Calculated properties

r²SCAN gives a (100) slab of strontium tin sulfide (SrSnS₂) (space group Pmn2₁) (6.2 Å thick layer) (remark: doubtful) a work function φ of 3.3 eV. r²SCAN predicts that a (010) slab of tungsten chromium oxide (WCrO₄) (space group Cmmm) (10.0 Å thick layer) (remark: not the ground state) has a work function φ of 4.6 eV.